Calculations on P incorporated on the Al sublattice in sapphire (Al₂O₃) (charge state -2, off-center P, phonon-carrier scattering neglected, directionally averaged) with HSE06 (partly with r²SCAN force constants) + T-matrix and Boltzmann transport (remark: the same calculation in r2SCAN missed its lab check on dopants that give free carriers; the defect's scattering is probably a little low) yield a lattice thermal conductivity at 300 K for a defect concentration of 1 × 10¹⁷ cm⁻³ of 37.3 W/m-K, a κ_lat(300 K) at a defect concentration of 1×10¹⁸ cm⁻³ of 37.1 W/m-K, a lattice thermal conductivity at 300 K for a defect concentration of 1 × 10¹⁹ cm⁻³ of 35.0 W/m-K, a k_ph (300 K, defect conc. 1e20 cm⁻³) of 25.1 W/m-K and a lattice thermal conductivity κ_L (300 K, 1e21 defects/cm³) of 11.4 W/m-K.

With HSE06 (partly with r²SCAN force constants) + T-matrix and Boltzmann transport, we obtain for substitutional N in diamond cubic Si (Fd3̄m) (neutral, off-center N, 1 unpaired electron, defect concentration 1×10²⁰ cm⁻³) (remark: the same calculation in r2SCAN missed its lab check; leaves out scattering by the defect's spin or reorientation; from a small supercell, whose images affect the defect strongly) a lattice thermal conductivity κ_L at 300 K for a boundary mean free path of 20 nm of 13.0 W/m-K, a lattice thermal conductivity κ_L at 300 K for a boundary mean free path of 100 nm of 24.9 W/m-K and a lattice thermal conductivity κ_L at 300 K for a boundary mean free path of 1000 nm of 42.9 W/m-K.